Computed values

gas-phase ligand exchange Ir(acac)(cod) + Si2H6 → IrH(cod) + CH3C(O)CHC(CH3)OSiH2SiH3, acac: acetylacetonate, cod: 1,5-cyclooctadiene / r²SCAN-D4//ωB97X-D3(BJ) (remark: not checked against measurements) / Δ_rH(298 K) 170.2 kJ mol⁻¹
gas-phase abstraction pathway from MoF6 + H to MoF5 + HF / PW6B95-D3(BJ)//ωB97X-D3(BJ) (remark: the same calculation in ωB97M-V missed its lab check on transition metals' reaction enthalpies) / Δ_rH(298 K) -206.9 kJ mol⁻¹
the gas-phase reaction CH3CH2CH2N(CH3)CH3 → CH3N(CH2)CH3 + C2H5 / r²SCAN-D4//PBE0-D3(BJ) (remark: not checked against measurements) / Δ_rH(298 K) 295.5 kJ mol⁻¹
gas-phase reaction Al(iPr-amd)(C2H5)2 → Al(CH3CH(CH3)NC(CH2)NCH(CH3)CH3)(C2H5) + C2H6, iPr-amd: N,N'-diisopropylacetamidinate / ωB97M(2)//PBE0-D3(BJ) (remark: not checked against measurements) / Δ_rH(298 K) 136.4 kJ mol⁻¹
gas-phase reaction Ir(acac)(cod) → Ir(cyclo[CH2CH2CHCHCH2CHCHCH])(acac) + H, acac: acetylacetonate, cod: 1,5-cyclooctadiene / PBE0-D3(BJ) (remark: not checked against measurements) / Δ_rH(298 K) 365.4 kJ mol⁻¹ / ΔS at 298 K and 1 bar 130 J/(mol K)
gas-phase reaction WO3 → WO2 + O / r²SCAN+rVV10//PBE0-D3(BJ) (remark: not checked against measurements) / Δ_rH(298 K) 611.7 kJ mol⁻¹
insertion reaction InCl3 + SiH2 → In(SiH2Cl)Cl2 in the gas phase / ωB97M-V//ωB97X-D3(BJ) / Δ_rH(298 K) -247.4 kJ mol⁻¹ / Gibbs free energy change for the reaction at 100 °C and 1 bar -195.0 kJ mol⁻¹ / Gibbs free energy change for the reaction at 200 °C and 1 bar -180.3 kJ mol⁻¹ / Gibbs free energy change for the reaction at 300 °C and 1 bar -165.6 kJ mol⁻¹ / Gibbs free energy change for the reaction at 400 °C and 1 bar -151.0 kJ mol⁻¹
gas-phase reaction Si(CH3)2(N(CH3)2)2 + SiH(OSiH3)3 → Si(CH3)2(N(CH3)2)(Si(OSiH3)3) + HN(CH3)2, second reactant: a molecular model of a hydride; surface modeled: silica / PW6B95-D3(BJ)//ωB97X-D3(BJ) (remark: not checked against measurements) / Δ_rH(298 K) 71.0 kJ mol⁻¹
gas-phase reaction Pt(hfac)2 + H2O → Pt(OH)(hfac) + Hhfac, hfac: hexafluoroacetylacetonato / r²SCAN-D4//PBE0-D3(BJ) (remark: not checked against measurements) / ΔH_rxn at 298 K 215.6 kJ mol⁻¹
the gas-phase reaction Ga(vinyl)Cl2 → GaHCl2 + C2H2 / PBE0-D3(BJ) (remark: not checked against measurements) / ΔH_rxn at 298 K 197.0 kJ mol⁻¹ / reaction entropy change at 298 K, 1 bar 137 J/(mol K)
metathesis reaction WO2Cl2 + AlI3 → WO2ClI + AlClI2 in the gas phase / r²SCAN-D4//ωB97X-D3(BJ) (remark: not checked against measurements) / Δ_rH(298 K) -5.8 kJ mol⁻¹
gas-phase reaction Si(NEt2)4 → SiH(NEt2)3 + EtN=CHMe / ωB97M(2)//PBE0-D3(BJ) (remark: not checked against measurements) / ΔH_rxn at 298 K 146.5 kJ mol⁻¹